Crystal; Space group; Theory; P-type doping limit above G0W0's valence-band top [eV]; N-type doping limit below G0W0's conduction-band bottom [eV]
zirconium silicate (ZrSiO4); No. 141; r²SCAN for the defects, against the other code's G0W0 band edges; 1.53; 0.54